Simulation summary

According to HSEsol, NiCu₈Ga₆ (101̄1) (space group #148) (11.0 Å thin film) has a calculated band-gap energy of 0.00 eV.

According to r2SCAN, BaMnN₃ (space group #63) has a calculated band-gap energy of 0.00 eV.